Simulation summary

W-site Mn paired with a neighbouring Se vacancy in free-standing ML 2H-WSe2 | r²SCAN+rVV10 (remark: not checked against measurements) | binding energy (positive if they attract) (between neutral defects): 0.92 eV
O on B's site beside Cl on N's site in free-standing monolayer h-BN | r²SCAN+rVV10 (remark: the same atoms are lower as another defect; depends on the cell's size; not checked against measurements) | binding energy (positive if they attract) (between neutral defects): 5.26 eV
vanadium-for-molybdenum substitution paired with an adjacent hydrogen adatom in free-standing 2H-phase monolayer MoS2 | HSE06 (remark: not checked against measurements) | binding energy (positive if they attract) (between neutral defects): 1.65 eV